Calculated properties

## Rh7V (No. 187), using the VCo7 cell parameters
HSE06 results
average DOS within approximately ±0.2 eV of the Fermi level: 0.514 states/eV per atom